- gas-phase dissociative electron attachment e⁻ + Nb(NMe2)2 → Nb(NMe2)⁻ + NMe2: B2GP-PLYP-D3(BJ)//ωB97X-D3(BJ) (remark: not checked against measurements; spin-contaminated) thermochemical threshold Eth(0 K) 3.23 eV
- dissociative electron ionisation of an isolated GaCl₂(OSiH₃) molecule giving neutral GaCl(OSiH₃), Cl⁺ and 2 outgoing electrons: r²SCAN-D4//ωB97X-D3(BJ) (remark: not checked against measurements) thermochemical threshold Eth(0 K) 17.15 eV
- the gas-phase dissociative ionization e⁻ + Sb(vinyl)Cl2 → SbCl2⁺ + C2H3 + 2 e⁻: PBE0-D3(BJ)//ωB97X-D3(BJ) (remark: not checked against measurements) thermochemical threshold Eth(0 K) 11.08 eV
- electron-impact fragmentation of RhI(CO)₃ gas into the anion RhI(CO)₂⁻ and the cation CO⁺: r²SCAN-D4//ωB97X-D3(BJ) (remark: not checked against measurements) thermochemical threshold Eth(0 K) 12.88 eV
- gas-phase ion-pair formation e⁻ + Ru(allyl)Br(CO)2 → Ru(allyl)Br(CO)⁻ + CO⁺ + e⁻: r²SCAN-D4//ωB97X-D3(BJ) (remark: not checked against measurements) thermochemical threshold Eth(0 K) 13.56 eV
- electron-induced dipolar dissociation of gaseous AlH(SH) into H⁻ and Al(SH)⁺: CCSD(T)//ωB97X-D3(BJ) (remark: not checked against measurements) thermochemical threshold Eth(0 K) 9.63 eV
- gas-phase dissociative ionization e⁻ + BMe3(NMe3) → BMe2(NMe3)⁺ + CH3 + 2 e⁻: B2GP-PLYP-D3(BJ)//ωB97X-D3(BJ) (remark: not checked against measurements) thermochemical threshold Eth(0 K) 8.08 eV
- gas-phase ion-pair formation e⁻ + CoCp(C2H4)2 → Co(C2H4)2⁺ + Cp⁻ + e⁻: ωB97M-V//ωB97X-D3(BJ) (remark: not checked against measurements) thermochemical threshold Eth(0 K) 6.80 eV
- EI fragmentation CdCl + e⁻ → Cl⁺ + Cd + 2e⁻ in the gas phase: CCSD(T)//ωB97X-D3(BJ) (remark: not checked against measurements) thermochemical threshold Eth(0 K) 14.70 eV
- gas-phase dissociative ionization e⁻ + GaMe2(OSiH3) → GaMe2 + SiH3O⁺ (rearranged) + 2 e⁻: B2GP-PLYP-D3(BJ)//ωB97X-D3(BJ) (remark: not checked against measurements) thermochemical threshold Eth(0 K) 11.13 eV
- electron-induced dipolar dissociation of gaseous SnF₂I into I⁻ and SnF₂⁺: CCSD(T)//ωB97X-D3(BJ) (remark: not checked against measurements) thermochemical threshold Eth(0 K) 8.66 eV
- the gas-phase dissociative ionization e⁻ + CH2=C=O → CO⁺ + CH2 + 2 e⁻, parent molecule: ketene: r²SCAN-D4//ωB97X-D3(BJ) thermochemical threshold Eth(0 K) 17.33 eV